Calculations on Ga on Si's site next to P on C's site in 4H-SiC [P63mc] with DFT (r2SCAN) yield an Eb (energy released on pairing) for Ga_Si[-] + P_C[+] → (Ga_Si-P_C)[0] of 0.55 eV.
Calculations on Ba2MnTeO6(111) surface [Fm-3m] (terminated by half a layer of Mn over BaO3, from the bulk band edges) with hybrid DFT (HSE06) yield an electron affinity of 1.50 eV.